Computed values

Si dangling bond back-bonded to three Si atoms near the HfO2/Si(001) interface, 0.7 Å into the Si from interface 2, the lower (001) face of Si against HfO2, total charge 0, reaction: Si• + H2O → Si-OH + H by r2SCAN (remark: one path at one site in one model; the released atom ends up bonded, not free; an end point may not be fully relaxed; not checked against measurements) -> EIS − E(DB⁰) − E(H2O, gas) -0.81 eV
antipolar orthorhombic (Pbca) Hf0.5Zr0.5O2 doped with 6.25 cat.% Ti, Hf15Zr15Ti2O64 SQS supercell, one configuration, matched to the polar phase's (001) plane at +2% biaxial strain, own lowest-energy orientation by LDA (remark: not checked against measurements) -> ΔE relative to the polar Pca2_1 film -20.1 meV per formula unit
Ru(0001), with a quarter layer of O in hcp hollows (2×2), reaction Ru(tmm)(CO)3 → Ru(tmm)(CO)2* + CO* (Ru(tmm)(CO)3 = tricarbonyl(trimethylenemethane)ruthenium), 1.01 nm² cell by RPBE//r²SCAN+rVV10 (remark: not checked against measurements) -> reaction energy from the separated reactants to the adsorbed products -0.35 eV
gas-phase ion-pair formation e⁻ + ZrF2(NMe2) → ZrF(NMe2)⁺ + F⁻ + e⁻ by ωB97M-V//ωB97X-D3(BJ) (remark: not checked against measurements) -> minimum energy thermochemically required for the reaction at 0 K 9.73 eV